amorphous InGaZnO₄ cooled from the melt at 270 K/ps, O atom (bonded to 2 In and 1 Zn; 3.68 Å from the defect) at interstitial H (charge +1; as a hydroxyl; nearest metals Ga at 2.4 Å, In at 2.6 Å, In at 2.8 Å, Zn at 2.9 Å and Ga at 3.1 Å) by LAK on r2SCAN geometries (remark: such values missed their lab check; a learned potential made the glass) -> ¹⁷O QCC (C_Q) 4.89 MHz